Calculated properties

| Crystal | Space group | Functional | Remark | Result |
|---|---|---|---|---|
| SnGe₈Si₃ | #156 | PBEsol | - | VRH shear modulus G 44.46 GPa; E_Hill 109.9 GPa; elastic stiffness coefficient c11 131.6 GPa; elastic stiffness coefficient c12 42.85 GPa; elastic stiffness coefficient c13 28.87 GPa; elastic stiffness coefficient c33 158.9 GPa |
| Cd₅ZnTe₂S₂Se₂ | #8 | Stillinger-Weber (force field) | - | VRH shear modulus G 29.02 GPa; E_Hill 74.05 GPa; ω_max(Γ) of the simulation cell 398.8 cm⁻¹; mixing energy relative to Cd₅ZnS₄Se₂ and Cd₅ZnTe₄Se₂ in the Cm structure 22.70 meV/atom; Hill-averaged Poisson ratio 0.276; aggregate compressional wave velocity VP 4.117 km/s |
| BaCN₂ | #12 | PBEsol | - | VRH shear modulus G 9.23 GPa; E_Hill 26.17 GPa; ω_max(Γ) of the simulation cell 2008 cm⁻¹; Hill-averaged Poisson ratio 0.417; aggregate compressional wave velocity VP 4.186 km/s; polycrystalline transverse sound velocity 1.579 km/s |
| In4AsBi3 | R3m | SevenNet-l3i5 (machine-learned potential) | - | VRH shear modulus G 10.44 GPa; E_Hill 28.82 GPa; elastic stiffness coefficient c11 52.76 GPa; elastic stiffness coefficient c12 34.25 GPa; elastic stiffness coefficient c13 31.59 GPa; elastic stiffness coefficient c33 63.72 GPa |
| AgAlSe2O8 | C2/m | PET-MAD-S 1.6 (machine-learned potential) | - | VRH shear modulus G 30.27 GPa; E_Hill 76.86 GPa; Hill-averaged Poisson ratio 0.270; aggregate compressional wave velocity VP 4.624 km/s; polycrystalline transverse sound velocity 2.597 km/s; Debye temperature from elastic wave velocities 366.1 K |
| Ca₂CrMoO₈ | #119 | PBEsol | - | VRH shear modulus G 28.53 GPa; E_Hill 76.28 GPa; ω_max(Γ) of the simulation cell 930.8 cm⁻¹; mixing energy relative to CaCrO₄ and CaMoO₄ in the I41/amd structure 0.332 meV/atom; Hill-averaged Poisson ratio 0.337; aggregate compressional wave velocity VP 5.769 km/s |
| Zr₂TiCu | #123 | SevenNet-0 (machine-learned potential) | doubtful: it relaxed to a cell whose proportions differ from the given one's by over 8% | VRH shear modulus G 20.00 GPa; E_Hill 56.69 GPa; elastic stiffness coefficient c11 133.5 GPa; elastic stiffness coefficient c12 109.5 GPa; elastic stiffness coefficient c13 103.8 GPa; elastic stiffness coefficient c33 127.3 GPa |
| Zn₄Hf₃SnO₁₂ | #2 | PBEsol | - | VRH shear modulus G 85.29 GPa; E_Hill 222.1 GPa; ω_max(Γ) of the simulation cell 736.5 cm⁻¹; Hill-averaged Poisson ratio 0.302; aggregate compressional wave velocity VP 6.042 km/s; polycrystalline transverse sound velocity 3.218 km/s |
| TiTaZn2 | P4/mmm | MACE-MPA-0 (machine-learned potential) | - | VRH shear modulus G 59.58 GPa; E_Hill 157.0 GPa; elastic stiffness coefficient c11 220.8 GPa; elastic stiffness coefficient c12 106.1 GPa; elastic stiffness coefficient c13 118.1 GPa; elastic stiffness coefficient c33 170.3 GPa |
| Pb₂SnSSe₂ | #44 | PBEsol | - | VRH shear modulus G 30.43 GPa; E_Hill 77.32 GPa; Hill-averaged Poisson ratio 0.270; aggregate compressional wave velocity VP 3.594 km/s; polycrystalline transverse sound velocity 2.017 km/s; Debye temperature from elastic wave velocities 223.4 K |
| Ca₈Cd₃Ag | #89 | PET-MAD-S 1.6 (machine-learned potential) | - | VRH shear modulus G 12.55 GPa; E_Hill 32.42 GPa; elastic stiffness coefficient c11 41.44 GPa; elastic stiffness coefficient c12 20.93 GPa; elastic stiffness coefficient c13 17.36 GPa; elastic stiffness coefficient c33 39.89 GPa |
| W₅Mo₃ | #115 | EAM (force field) | - | VRH shear modulus G 128.9 GPa; E_Hill 335.2 GPa; elastic stiffness coefficient c11 518.7 GPa; elastic stiffness coefficient c12 162.3 GPa; elastic stiffness coefficient c13 162.8 GPa; elastic stiffness coefficient c33 505.2 GPa |
| Ti₃ZnGa₃Ge₂ | #189 | MACE-MPA-0 (machine-learned potential) | - | VRH shear modulus G 30.81 GPa; E_Hill 84.96 GPa; elastic stiffness coefficient c11 145.7 GPa; elastic stiffness coefficient c12 109.6 GPa; elastic stiffness coefficient c13 92.81 GPa; elastic stiffness coefficient c33 169.5 GPa |
| TaNb₂Co₂Mo | #65 | MACE-MPA-0 (machine-learned potential) | - | VRH shear modulus G 54.97 GPa; E_Hill 151.3 GPa; Hill-averaged Poisson ratio 0.376; aggregate compressional wave velocity VP 5.120 km/s; polycrystalline transverse sound velocity 2.283 km/s; Debye temperature from elastic wave velocities 309.3 K |
| AgCuMgSnTe₄ | #82 | MACE-MPA-0 (machine-learned potential) | - | VRH shear modulus G 12.40 GPa; E_Hill 33.51 GPa; elastic stiffness coefficient c11 47.75 GPa; elastic stiffness coefficient c12 34.60 GPa; elastic stiffness coefficient c13 31.90 GPa; elastic stiffness coefficient c33 46.20 GPa |
| Cd₂MgZn₃Se₆ | #1 | MACE-MPA-0 (machine-learned potential) | - | VRH shear modulus G 18.82 GPa; E_Hill 49.90 GPa; Hill-averaged Poisson ratio 0.326; aggregate compressional wave velocity VP 3.878 km/s; polycrystalline transverse sound velocity 1.973 km/s; Debye temperature from elastic wave velocities 221.3 K |
| La2AuZn | Pm | MACE-MPA-0 (machine-learned potential) | doubtful | VRH shear modulus G 11.44 GPa; E_Hill 31.88 GPa; Hill-averaged Poisson ratio 0.394; aggregate compressional wave velocity VP 2.839 km/s; polycrystalline transverse sound velocity 1.189 km/s; Debye temperature from elastic wave velocities 132.3 K |
| V₄InAlC₂ | #187 | MACE-MPA-0 (machine-learned potential) | - | VRH shear modulus G 94.25 GPa; E_Hill 240.1 GPa; elastic stiffness coefficient c11 313.0 GPa; elastic stiffness coefficient c12 118.3 GPa; elastic stiffness coefficient c13 107.9 GPa; elastic stiffness coefficient c33 298.1 GPa |
| KLaSe₂ | #194 | LDA | - | VRH shear modulus G 21.57 GPa; E_Hill 54.49 GPa; elastic stiffness coefficient c11 72.88 GPa; elastic stiffness coefficient c12 26.74 GPa; elastic stiffness coefficient c13 23.15 GPa |
| W₂CoIr₃ | #166 | SevenNet-0 (machine-learned potential) | not the ground state | VRH shear modulus G 64.22 GPa; E_Hill 180.9 GPa; elastic stiffness coefficient c11 506.1 GPa; elastic stiffness coefficient c12 350.1 GPa; elastic stiffness coefficient c13 212.6 GPa; elastic stiffness coefficient c33 446.9 GPa |
| Ba₅Sr₃Au₄ | #8 | SevenNet-l3i5 (machine-learned potential) | - | VRH shear modulus G 4.16 GPa; E_Hill 10.92 GPa; ω_max(Γ) of the simulation cell 113.1 cm⁻¹; mixing energy relative to Ba₂Au and Sr₂Au in the P3̄m1 structure 4.828 meV/atom; Hill-averaged Poisson ratio 0.312; aggregate compressional wave velocity VP 1.798 km/s |
| W₃Te₄ | #176 | PET-MAD-S 1.6 (machine-learned potential) | - | VRH shear modulus G 40.09 GPa; E_Hill 98.72 GPa; elastic stiffness coefficient c11 109.8 GPa; elastic stiffness coefficient c12 41.80 GPa; elastic stiffness coefficient c13 26.61 GPa; elastic stiffness coefficient c33 142.4 GPa |
| CdSnS₃ | #62 | PBEsol | - | VRH shear modulus G 20.83 GPa; E_Hill 56.89 GPa; Hill-averaged Poisson ratio 0.366; aggregate compressional wave velocity VP 4.393 km/s; polycrystalline transverse sound velocity 2.022 km/s; Debye temperature from elastic wave velocities 244.6 K |
| AgMnInS3 | P1 | PET-OMat-S (machine-learned potential) | - | VRH shear modulus G 14.29 GPa; E_Hill 39.37 GPa; ω_max(Γ) of the simulation cell 317.0 cm⁻¹; Hill-averaged Poisson ratio 0.378; aggregate compressional wave velocity VP 4.108 km/s; polycrystalline transverse sound velocity 1.820 km/s |